Simulation summary

hexagonal YPd3Ga2 [P6_3/mmc, No. 194] by r2SCAN => magnetization M 0.0 μB per atom